monoclinic Li2ScPuSe4 (space group P2/m, #10) by r2SCAN => n(Sc 3d) per atom summed over filled states 1.6, n(Pu 6d) per atom summed over filled states 2.2, n(Pu 5f) per atom summed over filled states 5.3, band center ε_5f − E_VBM of occupied Pu states -0.90 eV, n(Se 4p) per atom summed over filled states 4.8, band center ε_4p − E_VBM of occupied Se states -2.94 eV
IrCl6F2 (space group P21/c) by r²SCAN+rVV10 => n(Ir 5d) per atom summed over filled states 6.8, band center ε_5d − E_VBM of occupied Ir states -3.48 eV, n(Cl 3p) per atom summed over filled states 4.9, band center ε_3p − E_VBM of occupied Cl states -3.09 eV, n(F 2p) per atom summed over filled states 5.5, band center ε_2p − E_VBM of occupied F states -3.71 eV
tetragonal Sr2Ir3InSn4 (space group P-4m2, #115) by r2SCAN => n(Ir 5d) per atom summed over filled states 8.3, normalized first moment of the occupied Ir 5d projected density of states about EF -2.29 eV, n(In 5s) per atom summed over filled states 1.1, normalized first moment of the occupied In 5s projected density of states about EF -6.50 eV, n(In 5p) per atom summed over filled states 2.3, normalized first moment of the occupied In 5p projected density of states about EF -3.87 eV
rhombohedral Y2Zn16Ga (space group R3m, #160) by r2SCAN => n(Y 4d) per atom summed over filled states 3.0, normalized first moment of the occupied Y 4d projected density of states about EF -2.29 eV, n(Zn 3d) per atom summed over filled states 10, normalized first moment of the occupied Zn 3d projected density of states about EF -7.94 eV, n(Ga 4s) per atom summed over filled states 1.6, normalized first moment of the occupied Ga 4s projected density of states about EF -6.84 eV
trigonal Ta3Mn8Ga (space group P3m1, #156) by r2SCAN => n(Ga 4p) per atom summed over filled states 2.7, normalized first moment of the occupied Ga 4p projected density of states about EF -3.67 eV
C12H24Br8Fe2N24Zn (space group P-3) by r²SCAN+rVV10 => n(N 2p) per atom summed over filled states 3.2, band center ε_2p − E_VBM of occupied N states -4.60 eV, n(H 1s) per atom summed over filled states 0.7, band center ε_1s − E_VBM of occupied H states -5.62 eV, n(Br 4p) per atom summed over filled states 5.5, band center ε_4p − E_VBM of occupied Br states -1.17 eV
monoclinic TlCdAsTe3 (space group P21/m, #11) by r²SCAN+rVV10 => n(Tl 6s) per atom summed over filled states 1.9, band center ε_6s − E_VBM of occupied Tl states -4.90 eV, n(Tl 6p) per atom summed over filled states 1.2, band center ε_6p − E_VBM of occupied Tl states -3.83 eV, n(Cd 4d) per atom summed over filled states 10, band center ε_4d − E_VBM of occupied Cd states -8.53 eV
rhombohedral ScCoNi2Ga4 (space group R-3m, #166) by r2SCAN => n(Sc 3d) per atom summed over filled states 1.9, normalized first moment of the occupied Sc 3d projected density of states about EF -1.82 eV, n(Co 3d) per atom summed over filled states 7.9, normalized first moment of the occupied Co 3d projected density of states about EF -2.20 eV, n(Ni 3d) per atom summed over filled states 8.9, normalized first moment of the occupied Ni 3d projected density of states about EF -2.17 eV
monoclinic HoCoB5O10 (space group P21/c, #14) by r²SCAN+U => n(O 2p) per atom summed over filled states 4.9, band center ε_2p − E_VBM of occupied O states -3.63 eV
tetragonal LiPaPN (space group P4/nmm, #129) by r2SCAN => n(N 2p) per atom summed over filled states 3.6, band center ε_2p − E_VBM of occupied N states -3.83 eV
tetragonal Rh2HfAl (space group I4/mmm, #139) by r2SCAN => n(Rh 4d) per atom summed over filled states 8.3, normalized first moment of the occupied Rh 4d projected density of states about EF -3.34 eV, n(Hf 5d) per atom summed over filled states 2.9, normalized first moment of the occupied Hf 5d projected density of states about EF -3.57 eV, n(Al 3p) per atom summed over filled states 2.2, normalized first moment of the occupied Al 3p projected density of states about EF -3.87 eV
orthorhombic LaRuIn4 (space group Pmma, #51) by r2SCAN => n(In 5s) per atom summed over filled states 1.0, normalized first moment of the occupied In 5s projected density of states about EF -5.61 eV, n(In 5p) per atom summed over filled states 2.0, normalized first moment of the occupied In 5p projected density of states about EF -2.92 eV
triclinic C11H13ON4Cl (space group P1, #1) by r²SCAN+rVV10 => n(N 2p) per atom summed over filled states 3.2, band center ε_2p − E_VBM of occupied N states -4.39 eV, n(Cl 3p) per atom summed over filled states 5.1, band center ε_3p − E_VBM of occupied Cl states -3.33 eV
YbReN3 (space group C2/c) by r2SCAN => n(N 2p) per atom summed over filled states 4.0, band center ε_2p − E_VBM of occupied N states -4.57 eV
hexagonal Ca4Ta2O9 (space group P63/m, #176) by r2SCAN => n(Ta 5d) per atom summed over filled states 2.4, band center ε_5d − E_VBM of occupied Ta states -2.94 eV, n(O 2p) per atom summed over filled states 5.1, band center ε_2p − E_VBM of occupied O states -1.56 eV
Ti3GaC2 MAX phase by r2SCAN => n(Ti 3d) per atom summed over filled states 2.8, normalized first moment of the occupied Ti 3d projected density of states about EF -2.62 eV, n(Ga 4s) per atom summed over filled states 1.2, normalized first moment of the occupied Ga 4s projected density of states about EF -5.83 eV, n(Ga 4p) per atom summed over filled states 2.3, normalized first moment of the occupied Ga 4p projected density of states about EF -2.43 eV
monoclinic V2Co4Ni3 (space group C2/m, #12) by r2SCAN => n(V 3d) per atom summed over filled states 4.0, normalized first moment of the occupied V 3d projected density of states about EF -2.47 eV, n(Co 3d) per atom summed over filled states 7.8, normalized first moment of the occupied Co 3d projected density of states about EF -2.69 eV, n(Ni 3d) per atom summed over filled states 8.8, normalized first moment of the occupied Ni 3d projected density of states about EF -2.41 eV
tetragonal Y2AgAu3Ga4 (space group P-4m2, #115) by r2SCAN => n(Y 4d) per atom summed over filled states 2.0, normalized first moment of the occupied Y 4d projected density of states about EF -2.34 eV, n(Ag 4d) per atom summed over filled states 9.7, normalized first moment of the occupied Ag 4d projected density of states about EF -5.32 eV, n(Au 5d) per atom summed over filled states 9.5, normalized first moment of the occupied Au 5d projected density of states about EF -5.43 eV
tetragonal Ti5MnRu4 (space group P4/mmm, #123) by r2SCAN => n(Ti 3d) per atom summed over filled states 2.8, normalized first moment of the occupied Ti 3d projected density of states about EF -2.43 eV, n(Mn 3d) per atom summed over filled states 5.9, normalized first moment of the occupied Mn 3d projected density of states about EF -1.78 eV, n(Ru 4d) per atom summed over filled states 7.4, normalized first moment of the occupied Ru 4d projected density of states about EF -2.91 eV
hexagonal YPtAs (space group P63/mmc, #194) by r2SCAN => n(Y 4d) per atom summed over filled states 2.0, normalized first moment of the occupied Y 4d projected density of states about EF -3.19 eV, n(Pt 5d) per atom summed over filled states 8.9, normalized first moment of the occupied Pt 5d projected density of states about EF -3.74 eV, n(As 4s) per atom summed over filled states 1.5, normalized first moment of the occupied As 4s projected density of states about EF -12.02 eV
rhombohedral La2TeF4 (space group R-3m, #166) by r2SCAN => n(Te 5p) per atom summed over filled states 4.6, band center ε_5p − E_VBM of occupied Te states -1.48 eV, n(F 2p) per atom summed over filled states 5.5, band center ε_2p − E_VBM of occupied F states -5.83 eV
tetragonal LaIr2Ge2 (space group I4/mmm, #139) by r2SCAN => n(La 5d) per atom summed over filled states 2.2, normalized first moment of the occupied La 5d projected density of states about EF -3.08 eV, n(La 4f) per atom summed over filled states 0.2, normalized first moment of the occupied La 4f projected density of states about EF -2.20 eV, n(Ir 5d) per atom summed over filled states 8.0, normalized first moment of the occupied Ir 5d projected density of states about EF -3.40 eV
tetragonal LaSbSe (space group P4/nmm, #129) by r²SCAN+rVV10 => n(Se 4p) per atom summed over filled states 4.6, normalized first moment of the occupied Se 4p projected density of states about EF -2.69 eV
monoclinic C6H7ClN2O3 (space group P21/c, #14) by r²SCAN+rVV10 => n(C 2p) per atom summed over filled states 2.6, band center ε_2p − E_VBM of occupied C states -5.53 eV, n(H 1s) per atom summed over filled states 0.6, band center ε_1s − E_VBM of occupied H states -5.90 eV, n(O 2p) per atom summed over filled states 4.2, band center ε_2p − E_VBM of occupied O states -4.07 eV